DFT results

orthorhombic carnegieite AlNaSiO4, vanadium substitutional on Al, site 4a at 0.22 0.55 -0.0 / r2SCAN with HSE06 band edges / transition level above valence band (+2/+1) 1.74 eV / transition level below conduction band (+2/+1) 4.78 eV / transition level above valence band (+1/0) 3.31 eV / transition level below conduction band (+1/0) 3.21 eV / transition level above valence band (0/-1) 6.23 eV / transition level below conduction band (0/-1) 0.29 eV
anatase (titanium dioxide), K substitutional on Ti / r2SCAN with HSE06 band edges / transition level above valence band (+3/+2) 0.83 eV / transition level below conduction band (+3/+2) 2.80 eV / transition level above valence band (-1/-3) 1.93 eV / transition level below conduction band (-1/-3) 1.71 eV